Computed values

We ran r2SCAN on an O atom (bonded to 2 In and 2 Zn; 3.79 Å from the defect) at interstitial H (charge -1; as a hydroxyl; nearest metals Zn at 2.4 Å, Ga at 2.4 Å, Ga at 2.8 Å, Ga at 3.4 Å and Ga at 3.6 Å) in a-InGaZnO4 (cooling rate 270 K/ps) (remark: such values missed their lab check; a learned potential made the glass; metals trap two of the electrons, and in HSE06 such forms are almost never as stable as charge +1; includes a lasting rearrangement of the glass) and found that its quadrupole coupling C_Q of ¹⁷O is -2.56 MHz and its field-gradient asymmetry η is 0.21.